DFT results

crystal & space group & method & remark & E$_{mix}$ (ref. Cd$_2$Sn$_2$PAs$_3$ and Cd$_2$Pb$_2$PAs$_3$, both C2) [meV atom⁻¹] \\
\hline
Cd2SnPbPAs3 & P1 & DFT-LDA & doubtful: it includes the strain energy of another functional's geometry & 0.455 \\